H-covered GaP(001)-2×2, reaction H* → H(g) (desorption of a radical) at a surface P atom, one hydrogen atom per dimer, 1.18 nm² surface cell by rev-vdW-DF2//r2SCAN+rVV10 (remark: not checked against measurements) → energy cost of desorption 3.45 eV
otherwise clean GaAs(110), reaction H* → H(g) (desorption of a radical) at a surface Ga atom, a neighbouring As bears nothing, 1.35 nm² cell by r2SCAN+rVV10 (remark: not checked against measurements) → energy cost of desorption 1.65 eV
otherwise H-saturated 4H-SiC(11-20), reaction CH3* → CH3(g) (desorption of a radical) at a surface Si atom, co-adsorbed H on an adjacent C, slab supercell with 1.07 nm² surface area per side by RPBE//r2SCAN+rVV10 (remark: not checked against measurements) → energy cost of desorption 3.15 eV
In0.5Ga0.5P(001)-(2×2):H, with the reaction site excluded from the H coverage, reaction CH3* → CH3(g) (desorption of a radical) at a surface P atom, one H on each dimer, a neighbouring P bears H, 1.28 nm² cell by RPBE//r2SCAN+rVV10 (remark: not checked against measurements; one random arrangement of the alloy) → energy cost of desorption 2.73 eV
N-adatom 2×2 surface of AlN(0001), covered with H, reaction H* → H(g) (desorption of a radical) at a surface N adatom, slab model with a 1.00 nm² lateral cell by rev-vdW-DF2//r2SCAN+rVV10 (remark: not checked against measurements) → energy cost of desorption 5.19 eV
otherwise adsorbate-free InP(001) in the 2×4 mixed-dimer structure, reaction C2H5* → C2H5(g) (desorption of a radical) at a surface In atom, adjacent to a bare phosphorus site, in-plane cell area 2.77 nm² by r2SCAN+rVV10 (remark: not checked against measurements) → energy cost of desorption 0.92 eV
otherwise H-saturated 4H-SiC(11-20), reaction Cl* → Cl(g) (desorption of a radical) at a surface Si atom, co-adsorbed H on an adjacent C, slab supercell with 1.07 nm² surface area per side by HSE06-D3(BJ)//r2SCAN+rVV10 (remark: not checked against measurements) → energy cost of desorption 4.95 eV
GaSb (110) surface, otherwise clean, reaction H* → H(g) (desorption of a radical) at a surface Ga atom, adjacent to a bare antimony site, in-plane cell area 1.58 nm² by r2SCAN+rVV10 (remark: not checked against measurements) → energy cost of desorption 1.82 eV
otherwise H-covered GaN(0001)-2×2 with N adatoms, reaction CH3* → CH3(g) (desorption of a radical) at a surface N adatom, a neighbouring Ga bears H, 1.05 nm² cell by ωB97M-V//r2SCAN+rVV10 (remark: not checked against measurements) → energy cost of desorption 4.18 eV
H-covered diamond(001)-2×1, reaction H* → H(g) (desorption of a radical) at a surface C atom, slab model with a 1.01 nm² lateral cell by r2SCAN+rVV10 (remark: not checked against measurements) → energy cost of desorption 4.58 eV
AlAs (110) surface, otherwise clean, reaction CH3* → CH3(g) (desorption of a radical) at a surface Al atom, adjacent to a bare arsenic site, in-plane cell area 1.36 nm² by r2SCAN+rVV10 (remark: not checked against measurements) → energy cost of desorption 1.50 eV